Calculated properties

When Au4Zn2Al in I4/mmm (+1.6% biaxial strain in the (001) plane) is calculated with DFT-PBEsol (remark: doubtful), the total energy per atom referenced to zero strain is 1.393 meV per atom.

When Pb₂Cd₂STe₃ in No. 12 is calculated with SOGGA (remark: doubtful: it includes the strain energy of another functional's geometry), the formation energy is -0.29 eV atom⁻¹.

When FeInO₄ in No. 109 is calculated with DFT-PBEsol, the maximum site-projected spin moment is 2.050 μB.

When Sc₂Te in No. 164 is calculated with LAK, the theoretical bandgap energy is 0.00 eV.